Calculated properties

LAK on r2SCAN geometries run on non-crystalline In–Ga–Zn oxide with [In]:[Ga]:[Zn] = 1:1:2, O vacancy holding one H (charge 0; as H on metal; the missing O was bonded to 1 In, 1 Ga and 2 Zn; nearest metals In at 1.6 Å, Zn at 2.3 Å, Zn at 2.4 Å, Ga at 2.4 Å and Ga at 3.5 Å) (remark: not checked against measurements; a learned potential made the glass; this form is never the stable one in HSE06) finished: standard deviation of the full EPR spectrum due to In, Ga and H hyperfine splittings = 400.1 mT, square root of the second central moment of the full EPR spectrum due to In, Ga and H hyperfine interactions without the nucleus contributing most = 5.8 mT, normalized participation ratio of the spin density (~160-atom cell) = 0.048
HSE06 on r2SCAN geometries run on non-crystalline In–Ga–Zn oxide with [In]:[Ga]:[Zn] = 2:3:1, O vacancy holding one H (charge 0; as H on metal; the missing O was bonded to 1 In and 2 Ga; nearest metals Ga at 1.8 Å, Ga at 2.0 Å, In at 2.5 Å, In at 2.6 Å and Ga at 3.5 Å) (remark: not checked against measurements; a learned potential made the glass; it may ionize in a larger cell; this form is never the stable one in HSE06) finished: standard deviation of the full EPR spectrum due to In, Ga and H hyperfine splittings = 604.1 mT, square root of the second central moment of the full EPR spectrum due to In, Ga and H hyperfine interactions without the nucleus contributing most = 48.6 mT, normalized participation ratio of the spin density (~170-atom cell) = 0.034